First-principles data

[DFT-r2SCAN] Rb2BaSn2Se4(100) surface (C2/m, no. 12), thickness t = 8.1 Å: EA = 3.16 eV
[TASK] Ba4PbAt4, (001) surface slab, thickness ≈ 11 Å, indices referred to the ordered cell: EA = 1.47 eV
[AM05] BiVO4 (C2), (100) surface, 12.6 Å film: EA = 4.61 eV
[HSE12s] GaAlAsSb(010) surface (Pmc21, no. 26), thickness t = 7.2 Å: EA = 3.94 eV
[DFT-HSE06] MgCdZnSe3(11-20) surface (P3m1, no. 156), thickness t = 10.4 Å: EA = 3.67 eV
[DFT-HSE06] PbBi2S4 (R-3m, no. 166), two-dimensional structure, 2 monolayers: EA = 5.12 eV
[DFT-r2SCAN] IrF4(100) surface (Fdd2, no. 43), thickness t = 11.7 Å: EA = 7.10 eV
[r2SCAN+D3(BJ)-ATM] Sr2SiO4(010) surface (Fddd, no. 70), thickness t = 7.6 Å: EA = 2.40 eV
[DFT-HSE06] HgZn4Te5 (Imm2), (010) surface, 10.9 Å film: EA = 3.56 eV
[DFT-PBEsol] Mo2SSe2Te, two-dimensional structure (remark: doubtful): EA = 3.54 eV
[vdW-DF2] In2MnNiO6(010) surface (P21/c, no. 14), thickness t = 10.6 Å: EA = 5.64 eV
[DFT-r2SCAN] RbCaCl3(100) surface (P4/mbm, no. 127), thickness t = 11.0 Å: EA = 1.83 eV
[DFT-r2SCAN] Cd2SnO4 (C2/m), (010) surface, 8.2 Å film: EA = 4.76 eV
[HISS+SOC] NaTaBr6 (C2/m), sheet, 1 layer: EA = 4.76 eV
[HSE12] CaV2O6 (C2/c), (110) surface, 14.0 Å film: EA = 3.10 eV
[WC] Mg2Cd3STe4(010) surface (Cm, no. 8), thickness t = 4.5 Å: EA = 3.22 eV